First-principles data

Compound  System  Functional  Remark  Lattice thermal conductivity at 300 K (perpendicular to c) [W/(m K)]  Lattice thermal conductivity at 300 K (along c) [W/(m K)]
4H-SiC  substitutional F impurity at the C site, 4H polytype, hexagonal (h) C site, neutral, 1 unpaired electron, F relaxed off the site, 1e20 defects/cm³  r2SCAN + T-matrix and Boltzmann transport  this method missed its lab check; leaves out scattering by the defect's spin or reorientation; may not be converged in the phonon mesh; rough, as a distortion around the defect is nearly unstable  157  142